DFT (r2SCAN) gives interstitial F in Cu in Fm-3m (in the lowest form on its migration path) (remark: the same calculation in PBEsol missed its lab check) an elastic dipole P, with P_ij = P δ_ij (positive for expansion of the host) of 16.5 eV.
DFT-PBEsol gives the Fe interstitial in diamond cubic Si (in the lowest-energy configuration along its migration path) (remark: the same calculation in r2SCAN missed its lab check) a one third of the trace of the isotropic elastic dipole tensor, Tr(P)/3, in the 0 charge state (positive if the defect expands the lattice) of -1.0 eV.
DD-r2SCAN predicts that Cu substituting for Ga in zinc blende GaAs in F4̄3m (ground-state structure at each charge state q) has a principal value of the isotropic elastic dipole tensor, P, for q = -2 and E_F = E_VBM (positive = expansive) of -1.8 eV.
RPBE predicts that Mg at a substitutional site in fcc Ag (remark: the same calculation in PBEsol missed its lab check) has an elastic dipole P, with P_ij = P δ_ij (positive for expansion of the host) of 0.2 eV.
RPBE gives Pd at a substitutional site in fcc Ir (remark: the same calculation in PBEsol missed its lab check) an elastic dipole P, with P_ij = P δ_ij (positive for expansion of the host) of 1.5 eV.
hybrid DFT (HSE06) gives Ru on C's site in C in Fd-3m (in its lowest form at each charge) a one third of the trace of the isotropic elastic dipole tensor, Tr(P)/3, in the 0 charge state (positive if the defect expands the lattice) of 35.2 eV.
DFT-PBEsol predicts that interstitial N in Ni in Fm-3m (in the lowest form on its migration path) (remark: the same calculation in RPBE missed its lab check) has an elastic dipole P, with P_ij = P δ_ij (positive for expansion of the host) of 10.8 eV.
DFT-PBEsol predicts that Cd substituting for Ti in rock salt TiN in Fm3̄m (remark: not checked against measurements) has an elastic dipole P, with P_ij = P δ_ij (positive for expansion of the host) of 12.8 eV.